{"formula": "2-atom iridium cluster adsorbed on the α-cristobalite SiO2(101) surface bearing 2.4 trimethylsiloxy and 2.4 OH groups per nm²", "xc": "r2SCAN+rVV10", "remark": "this method missed its lab check; reactions weren't searched for, so a lower one may exist", "energy of a form that breaks surface bonds, relative to the lowest intact form [eV]": -2.37}